{"compound": "MgTe", "space_group": "R-3m", "method": "HSE06+D3", "computed bandgap energy [eV]": 2.9, "expt.": "MgTe (phase not stated): band gap = 3.49 eV"}
{"compound": "(101) PdNi4 surface", "space_group": "I4/mmm", "system": "10.1 Å slab", "method": "HISS", "computed bandgap energy [eV]": 0.0}
{"compound": "Sc3Ga", "space_group": "P6_3/mmc", "method": "r2SCAN", "a [Å]": 6.242, "cell parameter along the c axis [Å]": 4.978, "density [g/cc]": 4.045, "average nearest-neighbour interatomic distance [Å]": 3.017, "shortest interatomic distance [Å]": 3.011}
{"compound": "Sc5Si2Te2", "system": "(001) slab, with a thickness of about 11 Å, orientation given in the ordered crystal's own axes", "method": "optPBE-vdW", "near-Fermi-level density of states (DOS, window half-width ≈ 0.2 eV) [states/eV per atom]": 1.045}
{"compound": "(100) Ag4Cu surface", "space_group": "P4/nmm", "system": "8.6 Å slab", "method": "MEAM (force field)", "surface energy σ [J m-2]": 1.0}
{"compound": "VCr2Mn", "space_group": "I4/mmm", "system": "nickel at the manganese position (Ni(Mn)), on 1 of 8 sublattice sites", "method": "PBEsol", "near-Fermi-level density of states (DOS, window half-width ≈ 0.4 eV) [states/eV per atom]": 0.855, "spin polarization ratio near the Fermi energy [%]": 2.15, "largest local spin magnetic moment μ_spin [Bohr magnetons]": 0.308}
{"compound": "Ru4CuAl5", "system": "(110) slab, film thickness ~9 Å, {310}-oriented with respect to the parent cubic axes", "method": "HSE06", "E_vac − EF [eV]": 4.4}
{"compound": "Ti4InSnC2", "space_group": "P-6m2", "method": "PBEsol", "formation energy per atom [eV/atom]": -0.8}
{"compound": "ordered Sn0.5Ge0.5", "space_group": "P-1", "method": "r2SCAN", "a [Å]": 4.337, "cell parameter along the b axis [Å]": 7.515, "cell parameter along the c axis [Å]": 11.39}
{"compound": "Ba2MgAu3Zn4", "space_group": "P-4m2", "system": "neutral Ba interstitial, 30-atom cell", "method": "r2SCAN", "near-Fermi-level density of states (DOS, window half-width ≈ 0.4 eV) [states/eV per atom]": 0.494}
{"compound": "(110) ordered Si0.5Ge0.25Sn0.25 surface", "space_group": "Fmm2", "system": "H-terminated 13.0 Å slab", "method": "HISS", "computed bandgap energy [eV]": 1.2}
{"compound": "Ba2Se3", "space_group": "I41md", "system": "(110) surface, 12.8 Å film", "method": "r2SCAN", "surface energy σ [J m-2]": 0.4}